DFT results

formula, space group, case, theory, result
orthorhombic Sn2GePb5, #38, -, DFT (r2SCAN), ρ 7.396 g/cm3; average distance from each atom to its closest neighbor 2.851 angstrom; unit-cell edge length a 4.732 angstrom; unit-cell parameter b 9.518 angstrom; c lattice constant 13.42 angstrom; mean distance d_avg of the 4 nearest atoms from the Pb site 2.920 angstrom
K2PbCd2Te4, C2/m, -2% uniaxial strain along [100], hybrid DFT (HSE06), computed band gap 1.82 eV
MgNi4Zn3, P4/mmm, -, MACE-MPA-0 (machine-learned potential), modulus of rigidity (Hill average) 49.81 GPa; E_VRH 132.1 GPa; elastic stiffness coefficient c11 185.9 GPa; elastic stiffness coefficient c12 73.60 GPa; elastic stiffness coefficient c13 118.7 GPa; elastic stiffness coefficient c33 141.3 GPa
Hf2Si, P-62m, -, DFT (r2SCAN), transverse elastic wave velocity in the polycrystal 2.843 km/s; Debye characteristic temperature from elastic data 352.6 K
tetragonal Ga2Ni2Sr, #139, -, optB88-vdW, computed band gap 0.00 eV
cubic Cr5CuSe8, #216, biaxially strained by +2.4% in the (001) plane, PBEsol+DMFT, max. long-lived d moment (PM state) 3.923 Bohr magnetons; maximum equal-time d-shell moment 4.069 Bohr magnetons
orthorhombic Sn3Ag12Sb, #42, -, SOGGA, DOS near EF (about ±0.4 eV) 0.252 states/eV per atom
monoclinic PdCoFe10, #12, +1% uniaxial strain parallel to [010], r2SCAN+rVV10, DOS near EF (about ±0.4 eV) 0.538 states/eV per atom; spin polarization around the Fermi energy -52.26 %; highest spin moment of any atom 3.025 Bohr magnetons